{"formula": "Al1 Au2 Ga1 S4", "sg": "I-4", "case": "under 1.5 GPa pressure", "xc": "PBE", "V/N [A^3/atom]": 21}
{"formula": "N2 W1 Zr1", "sg": "P-6m2", "xc": "PBE", "electronic DOS in a window of about ±0.2 eV centered on the Fermi energy [states/eV per atom]": 0.146, "average Fermi velocity [10⁵ m/s]": 2.824}
{"formula": "Zn4SnSe5", "sg": "R-3m", "xc": "LDA (VWN)", "electronic DOS in a window of about ±0.2 eV centered on the Fermi energy [states/eV per atom]": 0.123}
{"formula": "Li1 Mg7", "sg": "P-6m2", "case": "under biaxial strain of -1% in the (0001) plane", "xc": "vdW-DF-C09", "electronic DOS in a window of about ±0.2 eV centered on the Fermi energy [states/eV per atom]": 0.384, "energy relative to the unstrained structure [meV/atom]": 1.264, "average in-plane stress (tensile positive) [GPa]": -0.839}